Interstitial zinc diffusion in θ-Al₂O₃ (path: the lowest for long-range travel along one line, charge 0) was studied in DFT (r2SCAN) (remark: a rival form or path lies close; not checked against measurements), where its minimum eigenvalue of ΔPij = Pij(saddle) − ⟨Pij(ground state)⟩, averaged over orientations, P being the elastic dipole tensor (positive for expansion) equals 0.5 eV, its intermediate principal value of the saddle-point elastic dipole tensor relative to the orientation-averaged ground state (positive = expansive) equals 2.4 eV and its max. principal value of the migration dipole tensor, transition state minus orientational average of the ground state (> 0 for expansion) equals 14.0 eV. Within hybrid DFT (HSE06), migration of the Hf_Ge–Va_Ge pair in rutile GeO₂ [P4₂/mnm, #136] (path: the lowest for long-range travel along one line, charge -4) (remark: a rival form or path lies close; not checked against measurements) is found to have a minimum eigenvalue of ΔPij = Pij(saddle) − ⟨Pij(ground state)⟩, averaged over orientations, P being the elastic dipole tensor (positive for expansion) of -8.9 eV, an intermediate principal value of the saddle-point elastic dipole tensor relative to the orientation-averaged ground state (positive = expansive) of -1.3 eV and a max. principal value of the migration dipole tensor, transition state minus orientational average of the ground state (> 0 for expansion) of 25.4 eV.